Calculated properties

At the HSE06 level, TlInTe5 in I-4 (remark: doubtful: it includes the strain energy of another functional's geometry) shows a ΔE_mix vs. I4/m In2Te5 and I4/m Tl2Te5 of 0.572 meV per atom.